compound, system, method, remark, result
single-layer WSe₂ nanosheet, "one impact of a neutral 15 eV Ar atom, incident along the normal, aimed at a point 0.1 Å from the highest W atom, on a line that passes 1.84 Å from Se at the top and 1.87 Å from Se at the top, slab at 0 K", r²SCAN molecular dynamics, "one trajectory, not a mean", "kinetic energy of the atoms that stay (at the run's end, after 266 fs) 2.87 eV; gain in potential energy (at the run's end, after 266 fs) 6.78 eV; energy carried off by the damping that stands for the surrounding solid (at the run's end, after 266 fs) 0.25 eV"
"(0001) surface of β-Si₃N₄ bearing 6.0 NH₂ and 6.0 NH per nm², with 4.0 NH₂ per nm² replaced by F", "one impact of a neutral 50 eV Ar atom, incident along the normal, aimed at a point 0.1 Å from the highest Si atom, on a line that passes 0.54 Å from H 0.8 Å above the top and 0.95 Å from N at the top, slab at 0 K", r²SCAN molecular dynamics, "one trajectory, not a mean", "kinetic energy of the atoms that stay (at the run's end, after 364 fs) 6.95 eV; gain in potential energy (at the run's end, after 364 fs) 11.88 eV; energy carried off by the damping that stands for the surrounding solid (at the run's end, after 364 fs) 26.18 eV"
initially clean buckled-dimer Si(100)-p(2×2) with 13.5 F atoms added per nm², "one impact of a neutral 50 eV Ar atom, incident along the normal, aimed at a point 0.1 Å from the highest Si atom, on a line that passes 1.30 Å from F 0.8 Å above the top and 1.50 Å from F 0.6 Å above the top, slab at 0 K", r²SCAN molecular dynamics, "the slab is thin for this impact; one trajectory, not a mean", "kinetic energy of the atoms that stay (at the run's end, after 422 fs) 9.68 eV; gain in potential energy (at the run's end, after 422 fs) 14.11 eV; energy carried off by the damping that stands for the surrounding solid (at the run's end, after 422 fs) 24.37 eV"
reconstructed a-Al₂O₃ surface with F, "one impact of a neutral 25 eV Ar atom, incident along the normal, aimed at a point 0.1 Å from the middle of the widest gap between the top atoms, on a line that passes 0.39 Å from Al 1.4 Å below the top and 1.55 Å from O 0.9 Å below the top, slab at 0 K", r²SCAN molecular dynamics, "one trajectory, not a mean; a learned potential made the glass", "kinetic energy of the atoms that stay (at the run's end, after 260 fs) 7.53 eV; gain in potential energy (at the run's end, after 260 fs) 7.76 eV; energy carried off by the damping that stands for the surrounding solid (at the run's end, after 260 fs) 7.87 eV"
"bare Si0.5Ge0.5(100), with buckled dimers (p(2×2))", "one impact of a neutral 5 eV H atom, incident along the normal, aimed at a point 0.1 Å from the highest Si atom, on a line that passes 0.10 Å from Si 0.9 Å below the top and 1.97 Å from Ge 3.1 Å below the top, slab at 0 K", r²SCAN molecular dynamics, "one trajectory, not a mean", "kinetic energy of the atoms that stay (at the run's end, after 75 fs) 0.13 eV; gain in potential energy (at the run's end, after 75 fs) 0.32 eV; energy carried off by the damping that stands for the surrounding solid (at the run's end, after 75 fs) 0.00 eV"
pristine TiN(100), "one impact of a neutral 25 eV H atom, incident along the normal, aimed at a point 0.1 Å from the highest Ti atom, on a line that passes 0.10 Å from Ti 0.2 Å below the top and 0.10 Å from N 2.2 Å below the top, slab at 0 K", r²SCAN molecular dynamics, "the pseudopotentials make the closest collision's repulsion too high; one trajectory, not a mean; leaves out the loss to the electrons, which may be larger", "kinetic energy of the atoms that stay (at the run's end, after 73 fs) 0.66 eV; gain in potential energy (at the run's end, after 73 fs) 0.85 eV; energy carried off by the damping that stands for the surrounding solid (at the run's end, after 73 fs) 0.02 eV"
pristine MgO(100), "one impact of a neutral 5 eV H atom, incident along the normal, aimed at a point 0.1 Å from the highest Mg atom, on a line that passes 0.10 Å from Mg at the top and 0.09 Å from O 2.1 Å below the top, slab at 0 K", r²SCAN molecular dynamics, "one trajectory, not a mean", "kinetic energy of the atoms that stay (at the run's end, after 79 fs) 0.37 eV; gain in potential energy (at the run's end, after 79 fs) 0.27 eV; energy carried off by the damping that stands for the surrounding solid (at the run's end, after 79 fs) 0.01 eV"
bare Ru(0001), "one impact of a neutral 35 eV Ar atom, incident along the normal, on a line that passes 0.77 Å from Ru at the top and 1.30 Å from Ru 2.0 Å below the top, slab at 0 K", r²SCAN molecular dynamics, "one trajectory, not a mean", "kinetic energy of the atoms that stay (at the run's end, after 159 fs) 7.07 eV; gain in potential energy (at the run's end, after 159 fs) 11.40 eV; energy carried off by the damping that stands for the surrounding solid (at the run's end, after 159 fs) 1.79 eV"
CH₃-functionalized amorphous SiO₂ (4.1 Si-CH₃ per nm²), "one impact of a neutral 15 eV Ar atom, incident along the normal, aimed at a point 0.1 Å from the middle of the widest gap between the top atoms, on a line that passes 1.83 Å from O 1.7 Å below the top and 1.53 Å from O 2.5 Å below the top, slab at 0 K", r²SCAN molecular dynamics, "the total energy wasn't well conserved; one trajectory, not a mean; a learned potential made the glass", "kinetic energy of the atoms that stay (at the run's end, after 454 fs) 3.41 eV; gain in potential energy (at the run's end, after 454 fs) 2.70 eV; energy carried off by the damping that stands for the surrounding solid (at the run's end, after 454 fs) 8.26 eV"
"aminated monoclinic HfO2(001), with 3.8 bridging NH2 and 3.8 bridging OH per nm², after adding 3.8 HF per nm²", "one impact of a neutral 25 eV Ar atom, incident along the normal, on a line that passes 0.12 Å from F 0.3 Å above the top and 1.94 Å from Hf 0.8 Å below the top, slab at 0 K", r²SCAN molecular dynamics, "the total energy wasn't well conserved; one trajectory, not a mean", "kinetic energy of the atoms that stay (at the run's end, after 397 fs) 6.32 eV; gain in potential energy (at the run's end, after 397 fs) 7.39 eV; energy carried off by the damping that stands for the surrounding solid (at the run's end, after 397 fs) 11.06 eV"
clean Cu(110), "one impact of a neutral 25 eV Ar atom, incident along the normal, on a line that passes 1.25 Å from Cu at the top and 1.01 Å from Cu 1.1 Å below the top, slab at 0 K", r²SCAN molecular dynamics, "one trajectory, not a mean", "kinetic energy of the atoms that stay (at the run's end, after 205 fs) 6.96 eV; gain in potential energy (at the run's end, after 205 fs) 9.04 eV; energy carried off by the damping that stands for the surrounding solid (at the run's end, after 205 fs) 6.01 eV"
freestanding graphene, "one impact of a neutral 50 eV Ar atom, incident at 55° from the normal, on a line that passes 1.92 Å from C at the top and 1.27 Å from C at the top, slab at 0 K", r²SCAN molecular dynamics, "one trajectory, not a mean", "kinetic energy of the atoms that stay (at the run's end, after 155 fs) 13.48 eV; gain in potential energy (at the run's end, after 155 fs) 9.47 eV; energy carried off by the damping that stands for the surrounding solid (at the run's end, after 155 fs) 2.66 eV"